{"formula": "amorphous InGaZnO₄ with a low mass density of 5.24 g cm⁻³", "case": "O atom (bonded to 1 In, 2 Ga and 1 Zn at 1.87 to 2.42 Å), non-defective cell, melt-quench realization 2", "xc": "LAK on r²SCAN geometries", "remark": "such values missed their lab check; a learned potential made the glass", "C_Q(¹⁷O) [MHz]": 2.80}